First-principles data

Within HSE06, Li2V2Se5S (P1, #1) is found to have an average S nearest-neighbor distance of 2.032 Å.
Within HSE06, NaAu2Cl3 (I4/mmm, #139) (remark: doubtful: it relaxed to a cell whose proportions differ from the given one's by over 8%) is found to have a c13 of 11.07 GPa, a c33 of 151.8 GPa, a c44 of 1.59 GPa and a Poisson's ratio from the Hill-averaged bulk and shear moduli of 0.305.
Pd2PtSn (P4/mmm) (-1.5% biaxial strain in the (001) plane) was studied in MS-B86bl, where its atomic volume equals 15.7 Å3/atom.
Cd2MgZn3O6 (P1, #1) was studied in HSE06, where its theoretical Eg^dir equals 2.077 eV.